{"compound": "O vacancy near the amorphous SiO2/amorphous InGaZnO4 interface (model 2)", "system": "1.8 Å into the amorphous SiO2 from interface 1, total charge +1, reaction: among the atoms of Si-H-Si, a step that breaks In-O, In-O, Zn-O, O-Si and Si-H and forms In-O, In-O, Si-Si and O-H", "method": "hybrid DFT (HSE06)", "remark": "one path at one site in one model; a more direct path may be much lower; more than one step, with one saddle converged; not checked against measurements", "forward barrier [eV]": 3.49}
{"compound": "Si dangling bond (Si₂Ge back-bonds) near the interface of HfO2/SiO2 with Si0.75Ge0.25(001) strained to the Si lattice", "system": "0.4 Å into the Si0.75Ge0.25 from interface 1, the upper (001) face of Si0.75Ge0.25 against SiO2, total charge 0, reaction: Si-H → bare Si + H on a nearby anion", "method": "RPBE", "remark": "one path at one site in one model; the same calculation in HSE06 missed its lab check", "forward barrier [eV]": 2.47, "reverse barrier [eV]": 0.42, "reaction energy (final less initial state) [eV]": 2.05}
{"compound": "Si dangling bond (two O neighbors and one Si neighbor) near the interface between SiO2 and Si0.75Ge0.25(110) pseudomorphically strained to Si", "system": "1.4 Å into the amorphous SiO2 from interface 1, total charge 0, reaction: Si• + HF → Si-F + H", "method": "LC-ωPBE", "remark": "one path at one site in one model; not checked against measurements", "forward barrier [eV]": 0.81, "reverse barrier [eV]": 1.88, "reaction energy (final less initial state) [eV]": -1.07}
{"compound": "near-interface Si dangling bond with two C and one N back-bonds at nitrided SiO2 on 4H-SiC(11-20)", "system": "0.6 Å into the 4H-SiC from interface 1, total charge 0, reaction: Si-H → H in one of that atom's back bonds", "method": "RPBE", "remark": "one path at one site in one model; the bonds that change differ from those named; the same calculation in HSE06 missed its lab check", "forward barrier [eV]": 3.04, "reverse barrier [eV]": 0.51, "reaction energy (final less initial state) [eV]": 2.53}
{"compound": "N dangling bond (backed by two Si) near the interface of Si3N4 on the polar faces of GaN", "system": "1.8 Å into the amorphous Si3N4 from interface 2, the N face, (000-1), of GaN against Si3N4, total charge +1, reaction: among the atoms of N-H + H on an anion, a step that breaks N-H, N-Si and N-H and forms N-H, N-Si and N-H", "method": "HISS", "remark": "one path at one site in one model; a more direct path may be much lower; more than one step, with one saddle converged; not checked against measurements", "forward barrier [eV]": 2.03, "reverse barrier [eV]": 2.81}
{"compound": "V_O near the Si4O5N2/Si(001) interface", "system": "0.3 Å into the amorphous Si4O5N2 from interface 1, total charge 0, reaction: Si-Si + HF → Si-F + H-Si", "method": "HISS", "remark": "one path at one site in one model; the reactants have a lower arrangement; not checked against measurements", "forward barrier [eV]": 0.47, "reaction energy (final less initial state) [eV]": -2.62}
{"compound": "threefold-coordinated Si with two O and one Si neighbours and an unpaired dangling bond, near the SiO2/Si(110) interface", "system": "1.4 Å into the amorphous SiO2 from interface 1, total charge 0, reaction: Si-H + H2O → Si-OH + H2", "method": "r2SCAN+rVV10", "remark": "one path at one site in one model; not checked against measurements", "forward barrier [eV]": 1.65}
{"compound": "a Ga dangling bond (backed by three N) near the interface of SiO2 on the polar faces of GaN", "system": "0.7 Å into the GaN from interface 1, the Ga face, (0001), of GaN against SiO2, total charge +1, reaction: Ga-H + H on an anion → bare Ga + H2", "method": "DFT (r2SCAN)", "remark": "one path at one site in one model; not checked against measurements", "forward barrier [eV]": 0.47}
{"compound": "a Ga dangling bond (backed by three N) near the interface of SiO2 on the polar faces of Al0.25Ga0.75N", "system": "0.6 Å into the Al0.25Ga0.75N from interface 1, the metal face, (0001), of Al0.25Ga0.75N against SiO2, total charge 0, reaction: Ga• + HCl → Ga-Cl + H", "method": "DFT (r2SCAN)", "remark": "one path at one site in one model; the released atom ends up bonded, not free; an end point may not be fully relaxed; may include a change elsewhere in the stack; more than one step, with one saddle converged; the path dips below its start; not checked against measurements", "forward barrier [eV]": 0.35}
{"compound": "regular Al–O bond near the amorphous Al2O3/bixbyite In2O3(001) heterojunction", "system": "0.4 Å into the amorphous Al2O3 from interface 1, total charge 0, reaction: Al-O + H2 → Al-H + H-O", "method": "hybrid DFT (HSE06)", "remark": "one path at one site in one model; the bonds that change differ from those named; not checked against measurements", "forward barrier [eV]": 1.20, "reverse barrier [eV]": 0.15, "reaction energy (final less initial state) [eV]": 1.04}
{"compound": "an O vacancy near the interface of amorphous ZrO2 on amorphous SiO2", "system": "0.3 Å into the amorphous ZrO2 from interface 1, total charge +2, reaction: H in the O vacancy + H on a nearby anion → the vacancy + H2", "method": "hybrid DFT (HSE06)", "remark": "one path at one site in one model; the reactants have a lower arrangement; not checked against measurements", "forward barrier [eV]": 1.71, "reaction energy (final less initial state) [eV]": 0.12}
{"compound": "a-Al2O3/a-In3GaZn2O8 interface with a nearby oxygen vacancy", "system": "1.3 Å into the amorphous Al2O3 from interface 1, total charge +1, reaction: H in the O vacancy → the vacancy + H on a nearby anion", "method": "DFT (r2SCAN)", "remark": "one path at one site in one model; an end point may not be fully relaxed; the reactants have a lower arrangement; not checked against measurements", "forward barrier [eV]": 1.39, "reaction energy (final less initial state) [eV]": 0.29}
{"compound": "O vacancy in the interfacial region between an amorphous Al2O3 film and the SnO(001) substrate", "system": "1.1 Å into the amorphous Al2O3 from interface 1, total charge +1, reaction: H in the O vacancy → the vacancy + H on a nearby anion", "method": "HISS", "remark": "one path at one site in one model; not checked against measurements", "forward barrier [eV]": 2.28, "reverse barrier [eV]": 1.69, "reaction energy (final less initial state) [eV]": 0.59}
{"compound": "a-Al2O3/a-InGaZnO4 interface with a nearby oxygen vacancy", "system": "1.5 Å into the amorphous InGaZnO4 from interface 1, total charge +2, reaction: H in the O vacancy + H on a nearby anion → the vacancy + H2", "method": "HISS", "remark": "one path at one site in one model; not checked against measurements", "forward barrier [eV]": 1.44}
{"compound": "V_N near the Si3N4/Al0.25Ga0.75N interface on the polar faces of Al0.25Ga0.75N", "system": "1.4 Å into the Al0.25Ga0.75N from interface 1, the metal face, (0001), of Al0.25Ga0.75N against Si3N4, total charge +2, reaction: H in the N vacancy → the vacancy + H on a nearby anion", "method": "hybrid DFT (HSE06)", "remark": "one path at one site in one model; not checked against measurements", "forward barrier [eV]": 2.33}
{"compound": "V_N near the Si2N2O/Si(001) interface", "system": "0.2 Å into the Si from interface 1, total charge +1, reaction: the N vacancy + H2 → 2 H on its cations", "method": "hybrid DFT (HSE06)", "remark": "one path at one site in one model; not checked against measurements", "forward barrier [eV]": 1.09, "reverse barrier [eV]": 2.53, "reaction energy (final less initial state) [eV]": -1.45}
{"compound": "single O vacancy near where Al2O3 meets the As-terminated (001) face of In0.5Ga0.5As", "system": "1.0 Å into the amorphous Al2O3 from interface 1, the upper As-terminated (001) face of In0.5Ga0.5As against Al2O3, total charge 0, reaction: the O vacancy + H2 → 2 H on its cations", "method": "DFT (r2SCAN)", "remark": "one path at one site in one model; not checked against measurements", "forward barrier [eV]": 0.52}
{"compound": "near-interface Si dangling bond (back bonds: 2 Si, 1 O) in HfSiO4 on Si(001)", "system": "0.6 Å into the Si from interface 2, the lower (001) face of Si against HfSiO4, total charge 0, reaction: Si• + H2 → Si-H + H", "method": "r2SCAN+rVV10", "remark": "one path at one site in one model; the released atom ends up bonded, not free; the same calculation in HSE06 missed its lab check", "forward barrier [eV]": 0.74, "reverse barrier [eV]": 1.09, "reaction energy (final less initial state) [eV]": -0.34}
{"compound": "Ge DB with three Ge back bonds near the nitrided-GeO2/Ge(001) interface", "system": "0.9 Å into the Ge from interface 2, total charge 0, reaction: Ge• + H2 → Ge-H + H", "method": "HISS", "remark": "one path at one site in one model; the released atom ends up bonded, not free; not checked against measurements", "forward barrier [eV]": 1.58, "reverse barrier [eV]": 0.76, "reaction energy (final less initial state) [eV]": 0.81}
{"compound": "a regular Hf-O bond near the interface of amorphous HfO2 on amorphous InGaZn4O7", "system": "1.7 Å into the amorphous HfO2 from interface 2, total charge 0, reaction: Hf-O + H2 → Hf-H + H-O", "method": "hybrid DFT (HSE06)", "remark": "one path at one site in one model; not checked against measurements", "forward barrier [eV]": 0.35, "reverse barrier [eV]": 0.63, "reaction energy (final less initial state) [eV]": -0.28}
{"compound": "regular Si-O bond near the interface of orthorhombic Hf0.5Zr0.5O2(100) on amorphous SiO2", "system": "0.6 Å into the amorphous SiO2 from interface 1, total charge 0, reaction: among the atoms of Si-O + HF, a step that breaks Hf-O, Hf-O, Si-O, Si-F and O-H and forms Hf-O, Hf-O, Si-F, Si-O and O-H", "method": "RPBE", "remark": "one path at one site in one model; a more direct path may be much lower; may include a change elsewhere in the stack; more than one step, with one saddle converged; not checked against measurements", "forward barrier [eV]": 1.86, "reverse barrier [eV]": 0.17}
{"compound": "a regular In-O bond near the interface of amorphous HfO2 on amorphous In2O3", "system": "0.5 Å into the amorphous In2O3 from interface 1, total charge 0, reaction: among the atoms of In-O + H2, a step that breaks In-O, In-O, In-O, In-O, In-O, In-O and H-H and forms In-O, In-O, In-O, In-H, In-H, In-O, In-O, In-O and O-H", "method": "hybrid DFT (HSE06)", "remark": "one path at one site in one model; a more direct path may be much lower; may include a change elsewhere in the stack; not checked against measurements", "forward barrier [eV]": 0.87, "reverse barrier [eV]": 1.72}
{"compound": "a regular Hf-O bond near the interface of amorphous HfO2 on amorphous In3GaZn2O8", "system": "0.8 Å into the amorphous HfO2 from interface 1, total charge 0, reaction: Hf-O + H2 → Hf-H + H-O", "method": "DFT (r2SCAN)", "remark": "one path at one site in one model; not checked against measurements", "forward barrier [eV]": 0.54, "reverse barrier [eV]": 0.44, "reaction energy (final less initial state) [eV]": 0.10}
{"compound": "a regular Ga-O bond near the interface of amorphous HfO2 on amorphous InGa3Zn2O8", "system": "2.2 Å into the amorphous InGa3Zn2O8 from interface 1, total charge 0, reaction: Ga-O + H2O → Ga-OH + H-O", "method": "hybrid DFT (HSE06)", "remark": "one path at one site in one model; an end point may not be fully relaxed; may include a change elsewhere in the stack; not checked against measurements", "forward barrier [eV]": 0.55, "reverse barrier [eV]": 0.51, "reaction energy (final less initial state) [eV]": 0.04}
{"compound": "a Ga dangling bond (backed by three As) near the interface of HfO2 on GaAs(110)", "system": "1.0 Å into the GaAs from interface 2, the lower (110) face of GaAs against HfO2, total charge 0, reaction: Ga• + H2 → Ga-H + H", "method": "HISS", "remark": "one path at one site in one model; the released atom ends up bonded, not free; not checked against measurements", "forward barrier [eV]": 0.72, "reverse barrier [eV]": 0.89, "reaction energy (final less initial state) [eV]": -0.17}
{"compound": "an N dangling bond (backed by two Si) near the interface of Si3N4 on Si(001)", "system": "0.5 Å into the amorphous Si3N4 from interface 2, total charge 0, reaction: N• + H2 → N-H + H", "method": "r2SCAN+rVV10", "remark": "one path at one site in one model; the released atom ends up bonded, not free; a carrier stays in the bands, so the reacting atoms have another charge; not checked against measurements", "forward barrier [eV]": 0.25, "reverse barrier [eV]": 1.64, "reaction energy (final less initial state) [eV]": -1.39}
{"compound": "a Si dangling bond (backed by two Si and one O) near the interface of Al2O3 on Si(001)", "system": "0.6 Å into the Si from interface 1, the upper (001) face of Si against Al2O3, total charge 0, reaction: Si• + H2O → Si-OH + H", "method": "RPBE", "remark": "one path at one site in one model; the released atom ends up bonded, not free; an end point may not be fully relaxed; more than one step, with one saddle converged; the path dips below its start; not checked against measurements", "forward barrier [eV]": 0.25}
{"compound": "near-interface O vacancy in Al2O3/Al0.25Ga0.75N(0001)", "system": "2.7 Å into the amorphous Al2O3 from interface 1, the Ga face, (0001), of Al0.25Ga0.75N against Al2O3, total charge +1, reaction: H in the O vacancy → the vacancy + H on a nearby anion", "method": "hybrid DFT (HSE06)", "remark": "one path at one site in one model; not checked against measurements", "forward barrier [eV]": 2.35, "reverse barrier [eV]": 0.28, "reaction energy (final less initial state) [eV]": 2.06}
{"compound": "a-Al2O3/a-InGa3Zn2O8 interface with a nearby oxygen vacancy", "system": "1.2 Å into the amorphous Al2O3 from interface 1, total charge 0, reaction: the O vacancy + H2 → 2 H on its cations", "method": "RPBE", "remark": "one path at one site in one model; not checked against measurements", "forward barrier [eV]": 0.59}
{"compound": "•Ge≡Ge3 defect near the SiO2/Ge(001) interface", "system": "1.1 Å into the Ge from interface 2, total charge 0, reaction: Ge• + H2 → Ge-H + H", "method": "HISS", "remark": "one path at one site in one model; not checked against measurements", "forward barrier [eV]": 1.40, "reverse barrier [eV]": 0.05, "reaction energy (final less initial state) [eV]": 1.35}
{"compound": "near-interface Si dangling bond (back bonds: 2 Si, 1 O) in HfO2 on Si(001)", "system": "0.4 Å into the Si from interface 1, the upper (001) face of Si against HfO2, total charge +1, reaction: among the atoms of Si-H + H in a bond of the channel, a step that breaks Si-H, Si-O and Si-H and forms Si-Si, Si-H, O-H and Hf-O", "method": "HISS", "remark": "one path at one site in one model; a more direct path may be much lower; not checked against measurements", "forward barrier [eV]": 3.17, "reverse barrier [eV]": 2.27}
{"compound": "near-interface O dangling bond bonded to three Hf for a-HfO2 on 1L-WS2", "system": "1.4 Å into the amorphous HfO2 from interface 2, total charge 0, reaction: O-H + H′2 → O-H′ + HH′", "method": "HSE06+D3(BJ)", "remark": "one path at one site in one model; not checked against measurements", "forward barrier [eV]": 1.01, "reverse barrier [eV]": 1.01, "reaction energy (final less initial state) [eV]": 0.00}